Simulation summary

compound  space group  method  remark  result  experiment
Rb2NiMnCl6  P4/mmm  r2SCAN+U+rVV10  -  formation enthalpy -1.73 eV per atom  -
Ba₆NiSnGe  Immm  DFT (PBE)  -  average volume per atom 41.1 Å3/atom  -
RbPbSb  P-4m2  r2SCAN+rVV10  -  D_calc 5.96 g/cm^3; formation energy ΔEcp relative to the most competing phases 34 meV per atom; cohesive energy 2.63 eV per atom  -
rubidium lead fluoride (RbPbF₃)  Pmmn  r2SCAN meta-GGA  -  formation enthalpy -2.66 eV per atom  -
LuTeCl  P6₃mc  DFT (PBE)  -  net spin moment 0.00 μ_B/atom  -
RaAu₂Si₂  I4/mmm  r2SCAN meta-GGA  -  net spin moment 0.00 μ_B/atom  -
V₂O(PO₄)₂F₂  I4mm  r2SCAN+U  -  formation enthalpy -2.44 eV per atom  -
TaOs₃  P6₃/mmc  DFT (PBE)  -  net spin moment 0.00 μ_B/atom  -
ordered NbBr₃.₅Cl₀.₅  Cc  r2SCAN+D4  -  average volume per atom 28.4 Å3/atom  -
L21 Ru₂TaGa  -  DFT (PBE)  -  G-modulus 120 GPa; Young's modulus E 310 GPa  -
UTa₄C₅  P6₃/mmc  r2SCAN meta-GGA  -  formation enthalpy -0.66 eV per atom  -
Ba2SbI  Fm-3m  diffusion Monte Carlo on cohesion (with LDA's fixed nodes)  -  diffusion Monte Carlo cohesive energy 3.53 eV per atom  -
PtPb₂  Fm3̄m  r2SCAN+rVV10  -  bulk modulus B0 85 GPa  -
NiAs-type nickel(II) telluride  -  DFT (PBEsol)  -  net spin moment 0.00 μ_B/atom  -
Cs2PdBr6  P-3m1  HSE06 hybrid DFT  -  calculated energy gap 1.63 eV  Cs2PdBr6 (vacancy-ordered perovskite, Fm-3m): band gap = 1.6 eV (direct)
Cs₃YFe₂O₆  P3̄m1  r2SCAN+U  -  average volume per atom 21.7 Å3/atom  -
CaMnPd2O6  C2/m  r2SCAN+U  -  formation enthalpy -1.45 eV per atom  -
CeMg5As4  P-3m1  r2SCAN meta-GGA  -  formation enthalpy -0.92 eV per atom  -
MnZrO₃  R3c  r2SCAN+U+rVV10  -  net spin moment 0.00 μ_B/atom  -
ScCuGe  P6₃mc  r2SCAN meta-GGA  -  D_calc 6.15 g/cm^3; formation energy ΔEcp relative to the most competing phases -63 meV per atom; cohesive energy 4.64 eV per atom; density of states at the Fermi level 0.12 per eV per atom  -
SrNiSbH  Pnma  r2SCAN meta-GGA  -  D_calc 6.00 g/cm^3; formation energy ΔEcp relative to the most competing phases 39 meV per atom; cohesive energy 3.43 eV per atom; density of states at the Fermi level 0.38 per eV per atom  -
Cu₂WO₄  I4₁/amd  DFT (PBE)  -  D_calc 5.49 g/cm^3; formation energy ΔEcp relative to the most competing phases 66 meV per atom; cohesive energy 5.33 eV per atom  -
MnFeCo₂P₂  P2₁/m  DFT (PBE)  -  formation enthalpy -0.59 eV per atom  -
SmZnPO  R3̄m  G0W0@r2SCAN  4f levels left out  G0W0-corrected r2SCAN minimum direct band gap 2.30 eV; ΔEg (direct minus fundamental, G0W0 from r²SCAN) 0.02 eV  -